Simulation summary

r2SCAN predicts that the 36 In atoms in amorphous In-Zn mixed oxide with a molar In-to-Zn ratio of 1:1 (melt-quench model no. 7, without defects) (remark: not checked against measurements; a learned potential made the glass) has a mean initial-state ΔE_B(In 1s) for the 21 sites with In–O coordination number 5 (zero at the mean of all In sites) of 0.09 eV and a mean initial-state ΔE_B(In 1s) for the 13 sites with In–O coordination number 6 (zero at the mean of all In sites) of -0.15 eV.